{"formula": "Fe3AsO6", "sg": "R3", "xc": "r2SCAN+U", "shear modulus [GPa]": 12, "Young's modulus [GPa]": 32}
{"formula": "CoSn2O6", "sg": "P21212", "xc": "r2SCAN+U+rVV10", "calculated band gap [eV]": 0.66}
{"formula": "Ac2O2Se", "sg": "P63/mmc", "xc": "r2SCAN+rVV10", "energy of formation [eV per atom]": -3.37}
{"formula": "ScGa2N3", "sg": "Pmn21", "xc": "r2SCAN", "net moment [μB per atom]": 0.00}
{"formula": "LaNiSn", "sg": "Pnma", "xc": "r2SCAN", "volume [Å³ per atom]": 22.4}
{"formula": "NiSc3O6", "sg": "Ibca", "xc": "r2SCAN+U", "remark": "the magnetic order is undecided", "net moment [μB per atom]": 0.00}
{"formula": "NbVO5", "sg": "Pnma", "xc": "r2SCAN", "electronic permittivity by r2SCAN": 4.83}
{"formula": "LiScCo2Pd2Sn2", "sg": "P4mm", "xc": "r2SCAN", "bulk modulus [GPa]": 113}
{"formula": "Hf4Ta5W10", "sg": "R3m", "xc": "r2SCAN", "bulk modulus [GPa]": 231}
{"formula": "Ba2SnGeO6", "sg": "P212121", "xc": "PET-MAD, harmonic, on a structure that the potential relaxed and DFT didn't", "lowest optical phonon at Γ (negative if imaginary) by a learned potential [cm⁻¹]": 32, "highest phonon at Γ without the LO shift by a learned potential [cm⁻¹]": 771, "lowest phonon among the waves that double the cell (negative if imaginary) by a learned potential [cm⁻¹]": 17, "most imaginary phonon (negative, or 0 if there is none) by a learned potential [cm⁻¹]": 0, "top of the phonon spectrum by a learned potential [cm⁻¹]": 785, "mean phonon frequency by a learned potential [cm⁻¹]": 317}
{"formula": "Tl4SiO4", "sg": "P213", "xc": "HSE06", "calculated least direct gap [eV]": 3.32, "calculated band gap with spin-orbit coupling [eV]": 3.15}
{"formula": "KMoO2", "sg": "R-3m", "xc": "r2SCAN+U", "net moment per magnetic atom with spins free to turn [μB]": 0.00}